DFT results

Crystal & Space group & Functional & Atomic volume [Å³ per atom] \\
\hline
InAl3AsP3 & Pmm2 & DFT-r2SCAN & 22.3 \\